First-principles data

Formula & Case & Functional & Remark & A_iso(⁶⁹Ga) [MHz] & ⁶⁹Ga hyperfine tensor principal component with the smallest absolute value [MHz] & Intermediate-magnitude principal value of the ⁶⁹Ga hyperfine tensor [MHz] & Principal ⁶⁹Ga hyperfine coupling constant of largest magnitude [MHz] \\
\hline
amorphous In-Ga-Zn oxide (In:Ga:Zn = 2:1:1) & Ga atom (neighbours O at 1.83, 1.83 and 1.91 Å; nearest metal In at 2.97 Å; 1.81 Å from the defect) with the most spin in its sphere at an O vacancy with one H 3.2 Å away (charge 0; as H on metal; the missing O was bonded to 2 Ga and 1 Zn; the metals nearest to the vacant site are Ga at 1.8 Å, In at 1.9 Å, Zn at 1.9 Å, Ga at 3.2 Å and Ga at 3.3 Å) & LAK on r2SCAN geometries & not checked against measurements; a learned potential made the glass; the isotropic part lacks core polarization; this form is never the stable one in HSE06 & 1734 & 1663 & 1664 & 1875 \\